Computed values

formula, symmetry, functional, result, lab value
IrZr3Sc3Te2, P-62m, PBEsol+SOC, electron-phonon coupling parameter λep 0.48; Σλ_ν/λ for the three lowest phonon branches (ν = 1–3) 42 %; critical temperature for superconductivity 0.61 K; anisotropic superconducting transition temperature 0.70 K; McMillan Tc 0.78 K; Tc^AD 0.80 K, -
Pd2SrGe2, I4/mmm, DFT (r2SCAN), electron-phonon coupling parameter λep 0.76; Σλ_ν/λ for the three lowest phonon branches (ν = 1–3) 55 %; critical temperature for superconductivity 3.2 K; anisotropic superconducting transition temperature 3.4 K; McMillan Tc 3.6 K; Tc^AD 3.7 K, superconducting temperature 3.04 K (ThCr2Si2 type)
LaBiS, P4/nmm, DFT (r2SCAN), electron-phonon coupling parameter λep 0.25; Σλ_ν/λ for the three lowest phonon branches (ν = 1–3) 27 %; critical temperature for superconductivity 0.00 K; anisotropic superconducting transition temperature 0.00 K; electronic specific heat coefficient γ including electron-phonon enhancement 1.1 mJ/(K² mol of formula units); total DOS at the Fermi level (both spins) 0.13 per eV per atom, -
NiNdSi2, Cmcm, DFT (r2SCAN), electron-phonon coupling parameter λep 0.39; Σλ_ν/λ for the three lowest phonon branches (ν = 1–3) 18 %; superconducting critical temperature Tc in the absence of 4f moments 0.31 K; SC transition temperature including gap anisotropy in the absence of 4f moments 0.36 K; McMillan estimate of Tc with the 4f electrons treated as non-magnetic 0.37 K; Allen–Dynes Tc neglecting 4f magnetic moments 0.37 K, -
AuNi2Ge4, R-3m, PBEsol+SOC, electron-phonon coupling parameter λep 0.39; Σλ_ν/λ for the three lowest phonon branches (ν = 1–3) 30 %; critical temperature for superconductivity 0.16 K; anisotropic superconducting transition temperature 0.39 K; McMillan Tc 0.20 K; Tc^AD 0.20 K, -
Y8Rh5C12, C2/m, DFT-PBEsol, electron-phonon coupling parameter λep 0.48; Σλ_ν/λ for the three lowest phonon branches (ν = 1–3) 43 %; critical temperature for superconductivity 0.62 K; anisotropic superconducting transition temperature 0.78 K; McMillan Tc 0.84 K; Tc^AD 0.85 K, -
HfSb, P213, PBEsol+SOC, electron-phonon coupling parameter λep 0.26; Σλ_ν/λ for the three lowest phonon branches (ν = 1–3) 21 %; critical temperature for superconductivity 0.00 K; anisotropic superconducting transition temperature 0.00 K; electronic specific heat coefficient γ including electron-phonon enhancement 2.4 mJ/(K² mol of formula units); total DOS at the Fermi level (both spins) 0.41 per eV per atom, -
HfFe6Ge6-type Sn6V6Lu, -, PBEsol+SOC, electron-phonon coupling parameter λep 0.25; Σλ_ν/λ for the three lowest phonon branches (ν = 1–3) 48 %; critical temperature for superconductivity 0.00 K; anisotropic superconducting transition temperature 0.26 K; electronic specific heat coefficient γ including electron-phonon enhancement 9.9 mJ/(K² mol of formula units); total DOS at the Fermi level (both spins) 0.26 per eV per atom, -
InPdSm, P-62m, DFT (r2SCAN), electron-phonon coupling parameter λep 1.10; Σλ_ν/λ for the three lowest phonon branches (ν = 1–3) 25 %; superconducting critical temperature Tc in the absence of 4f moments 7.9 K; SC transition temperature including gap anisotropy in the absence of 4f moments 10 K; McMillan estimate of Tc with the 4f electrons treated as non-magnetic 7.9 K; Allen–Dynes Tc neglecting 4f magnetic moments 8.4 K, -
CuNi3Ca2, R-3m, DFT (r2SCAN), electron-phonon coupling parameter λep 0.25; Σλ_ν/λ for the three lowest phonon branches (ν = 1–3) 24 %; critical temperature for superconductivity 0.00 K; anisotropic superconducting transition temperature 0.00 K; electronic specific heat coefficient γ including electron-phonon enhancement 13 mJ/(K² mol of formula units); total DOS at the Fermi level (both spins) 0.72 per eV per atom, -
RuHoSi, Pnma, DFT (r2SCAN), electron-phonon coupling parameter λep 0.56; Σλ_ν/λ for the three lowest phonon branches (ν = 1–3) 16 %; superconducting critical temperature Tc in the absence of 4f moments 2.0 K; SC transition temperature including gap anisotropy in the absence of 4f moments 2.1 K; McMillan estimate of Tc with the 4f electrons treated as non-magnetic 2.3 K; Allen–Dynes Tc neglecting 4f magnetic moments 2.4 K, -
Ti3MgN, Pm-3m, DFT (r2SCAN), electron-phonon coupling parameter λep 0.35; Σλ_ν/λ for the three lowest phonon branches (ν = 1–3) 35 %; critical temperature for superconductivity 0.14 K; anisotropic superconducting transition temperature 0.18 K; McMillan Tc 0.16 K; Tc^AD 0.16 K, -
NbZrBa2O6, Fm-3m, DFT (r2SCAN), electron-phonon coupling parameter λep 0.19; Σλ_ν/λ for the three lowest phonon branches (ν = 1–3) 13 %; critical temperature for superconductivity 0.00 K; anisotropic superconducting transition temperature 0.00 K; electronic specific heat coefficient γ including electron-phonon enhancement 6.4 mJ/(K² mol of formula units); total DOS at the Fermi level (both spins) 0.23 per eV per atom, -
Zr3Si2, P4/mbm, DFT (r2SCAN), electron-phonon coupling parameter λep 0.41; Σλ_ν/λ for the three lowest phonon branches (ν = 1–3) 19 %; critical temperature for superconductivity 0.50 K; anisotropic superconducting transition temperature 0.76 K; McMillan Tc 0.57 K; Tc^AD 0.58 K, -
Pr3Li4Ge4, Immm, DFT (r2SCAN), electron-phonon coupling parameter λep 0.27; Σλ_ν/λ for the three lowest phonon branches (ν = 1–3) 11 %; superconducting critical temperature Tc in the absence of 4f moments 0.00 K; SC transition temperature including gap anisotropy in the absence of 4f moments 0.00 K; electronic specific heat coefficient γ including electron-phonon enhancement 7.7 mJ/(K² mol of formula units); total DOS at the Fermi level (both spins) 0.23 per eV per atom, -
Sn5Te6, R-3m, PBEsol+SOC, electron-phonon coupling parameter λep 0.49; Σλ_ν/λ for the three lowest phonon branches (ν = 1–3) 20 %; critical temperature for superconductivity 0.47 K; anisotropic superconducting transition temperature 0.48 K; McMillan Tc 0.57 K; Tc^AD 0.58 K, -